{"compound": "am-InGaZnO4 with a surface OH concentration of 6.9 per nm²", "system": "Ga atom (bonded to 3 C, and to O of the surface) of intact adsorbed GaEt3, 0.86 nm⁻² coverage", "method": "HSE06 ΔSCF on r2SCAN+rVV10 geometries", "remark": "its lab check passed, but had no case like this; one small patch, and a learned potential made the glass; the surface is metastable, as it has a lower form; its calibration, in a metal, may not carry over", "binding energy Eb of the gallium 2p3/2 level with respect to the vacuum level of the surface without adsorbates (calibrated to one measured line) [eV]": 1120.85}
{"compound": "OH-terminated α-cristobalite SiO2(101) bearing 4.9 single Si–OH groups per square nanometer", "system": "N atom (in C7H13HfN2; bonded to 2 C and Hf; accepting an H bond from O) of the adsorbed product of the step O-Hf(C5H5)(NMe2)2* + NH3 → O-Hf(C5H5)(NH2)(NMe2)* + HNMe2 (earlier: HfCp(NMe2)3 binds at O-H and loses NMe2 as HNMe2), 0.61 nm⁻² coverage", "method": "r2SCAN ΔSCF on r2SCAN+rVV10 geometries", "remark": "not checked against measurements; the product may have lower forms", "ΔBE(N 1s) vs. N bonded to 2 C and 1 Hf in HfCp(NMe2)3(g) [eV]": 0.56, "initial-state shift ΔE_init(N 1s) relative to N bonded to 2 C and Hf in a free CpHf(NMe2)3 molecule [eV]": 1.10, "N 1s final-state shift with respect to N bonded to 2 C and Hf in the free HfCp(NMe2)3 molecule [eV]": -0.54}
{"compound": "Ru(0001) (clean)", "system": "band of the bend of CH bonded to two C and Ru (mixed with the bend of NH bonded to C and Ru; the 3rd highest in wavenumber of 7 such; one mode per cell) at the reacting site after the step aniline → NHPh* + H* (aniline dissociates at a bond to H), 1.0 nm² per periodic cell", "method": "rev-vdW-DF2", "remark": "not checked against measurements; the product may have lower forms", "integrated IR absorption intensity per cell, polarised along the surface normal [km/mol]": 0.0}
{"compound": "hydroxylated m-HfO2(-111) (2.3 terminal OH and 2.3 μ-OH per nm²)", "system": "band of the O-H stretch of hydrogen-bonded OH bonded to two Hf (one mode per cell) at the reacting site before the step O-H* + SiMe2(NMe2)2 → O-SiMe2(NMe2)* + HNMe2, 1.3 nm² per periodic cell", "method": "GGA-PBEsol", "remark": "such values missed their lab check in r2SCAN+rVV10", "harmonic frequency ω [1/cm]": 2687}